Calculated properties

According to r²SCAN, PtCu3 (Pm-3m) has a calculated bandgap energy of 0.00 eV. Experimentally, it has a band gap of 0 eV (ordered L1_2, metallic, no gap).
According to HISS, tetragonal Al2CuCo3 (P4mm, no. 99) has a calculated bandgap energy of 0.00 eV.
According to r²SCAN+D3(BJ), a 2D sheet of orthorhombic InScS3 (Cmc21, no. 36) (2-layer stack) has a calculated bandgap energy of 2.22 eV.
At the r²SCAN level, the (11-20) hexagonal PdSrP surface (P63/mmc, no. 194) (4.1 Å slab) shows a calculated bandgap energy of 0.00 eV.